Calculations on the (0 0 1) face of BCdLiO3 (P-1) (16.5 Å slab) with DFT-PBEsol yield a surface energy of 0.32 J m⁻².
Calculations on the (001) surface of Hf2Ta2C3 (C2/m) (10.6 Å film) with r2SCAN+SOC yield a WF of 3.92 eV.
Calculations on a Cd-on-Cu substitution (Cd_Cu) in Al3Cu2NiScY2 (Amm2) (sublattice concentration 1/8) with DFT (r2SCAN) yield a ΔE_sub of 0.34 eV.
With SCAN+rVV10, we obtain for a N-on-Se substitution (N_Se) (site 1 of 2) in 4Hb-Se2Ta (P6_3/mmc) (sublattice concentration 1/24) an electronic DOS in a window of about ±0.4 eV centered on the Fermi energy of 0.534 states/eV per atom.
With DFT-PBEsol, we obtain for neutral Pd on the Ni site (Pd_Ni) in ScPd2Ni intermetallic (P4/mmm) (simulation box of 32 atoms) an average outward displacement of the defect's nearest neighbors of 0.033 Å and a maximum atomic displacement in the host lattice of 0.044 Å.
With HSE06+SOC, we obtain for FH4MnO5P (P-1) a theoretical max. energy gap near EF of 5.104 eV, a theoretical HOMO-LUMO gap of 5.104 eV, a highest spin magnetic moment among all atomic sites of 4.626 Bohr magnetons and a maximum absolute m_orb over all atomic sites of 0.000 Bohr magnetons.
With BEEF-vdW, we obtain for the (1 0 1) face of ZrCo2Ni4 intermetallic (I4/mmm) (3.7 Å slab) a net magnetization of 0.59 Bohr magnetons per atom.
With hybrid DFT (HSE06), we obtain for the (1 1 0) face of CN4NbTi4 (I4/mmm) (8.5 Å slab) (remark: doubtful: it includes the strain energy of another functional's geometry) a surface energy of 1.40 J m⁻².
With DFT (LDA), we obtain for the (1 0 0) face of MgZn2WN4 (magnesium zinc tungsten nitride) (I-42m) (11.7 Å slab) a CBM depth below vacuum of 5.73 eV.
Experiment gives GeO (phase not stated) a formation enthalpy of -1.357 eV/atom (298 K). Calculations on GeO (Imm2) with hybrid DFT (HSE06) (remark: doubtful: it includes the strain energy of another functional's geometry) yield a heat of formation of -1.07 eV atom⁻¹.
With DFT (r2SCAN), we obtain for the (001) surface of ScPd4Au5 (P-1) (12.1 Å film) a surface energy of 1.33 J m⁻².
Calculations on the (1 1 0) face of Hf3TaMn4 intermetallic (P4/mmm) (10.9 Å slab) with DFT-PBEsol yield a nearest-neighbor distance averaged over all atoms of 2.607 Å, a film thickness measured between the outermost atomic centers of 9.001 Å and a shortest nearest-neighbor distance of 2.514 Å.
Calculations on a neutral missing Nb atom (v_Nb) (site 4 of 4) in CHf2N5Nb4 (P3m1) (simulation box of 48 atoms) with DFT-PBEsol yield an electronic DOS in a window of about ±0.4 eV centered on the Fermi energy of 0.307 states/eV per atom.
With DFT (r2SCAN), we obtain for BeZnSn2As4 (beryllium zinc tin arsenide) (I-42m) an a-axis length of 5.783 Å and a cell parameter along the c axis of 11.37 Å.
With hybrid DFT (HSE06), we obtain for the (0 0 1) face of Ti6CrGa5 intermetallic (Immm) (12.0 Å slab) (remark: doubtful: it includes the strain energy of another functional's geometry) a surface energy of 1.74 J m⁻².
With r2SCAN+rVV10, we obtain for a neutral Pt-on-Ti antisite (site 1 of 2) in Ti2SnPtS8 (P3m1) (36-atom cell, from the pure elements) a defect formation enthalpy ΔHf of 3.73 eV.
With hybrid DFT (HSE06), we obtain for a Zr-on-vanadium substitution (Zr_V) in As2Si2TaV (P4mm) (sublattice concentration 1/4) an electronic DOS in a window of about ±0.4 eV centered on the Fermi energy of 0.200 states/eV per atom.
Calculations on the (100) surface of GaAl4P2As3 (I-4m2) (4.0 Å film) with r2SCAN+rVV10 yield an E_vac − E_VBM of 5.88 eV.
Calculations on Ti2Sn intermetallic (P6_3/mmc) with DFT (LDA) yield an electronic DOS in a window of about ±0.4 eV centered on the Fermi energy of 0.958 states/eV per atom.
With PBEsol+DMFT, we obtain for the (1 0 0) face of Sc2MnGe2 (scandium manganese germanide) (P4/mbm) (6.5 Å slab) (remark: not the ground state) a long-time d-shell moment in the paramagnet (maximum over sites) of 3.681 Bohr magnetons and a largest equal-time local magnetic moment of any d shell of 3.789 Bohr magnetons.
With PBEsol+DMFT, we obtain for the neutral C self-interstitial (C_i) in BCCoLa (P4/nmm) (simulation box of 32 atoms) a long-time d-shell moment in the paramagnet (maximum over sites) of 0.488 Bohr magnetons and a largest equal-time local magnetic moment of any d shell of 1.498 Bohr magnetons.
With optPBE-vdW, we obtain for the (1 0 0) face of CaCo2As2 (calcium cobalt arsenide) (P4/nmm) (6.1 Å slab) a WF of 4.10 eV.
With rVV10, we obtain for an ultrathin sheet of RaGa2Br6 (radium gallium bromide) (R3) (2-layer) (remark: doubtful) an E_vac − E_VBM of 6.84 eV.
Calculations on Hf6Zr2Mn intermetallic (P-62m) with hybrid DFT (HSE06) yield an electronic DOS in a window of about ±0.4 eV centered on the Fermi energy of 0.891 states/eV per atom.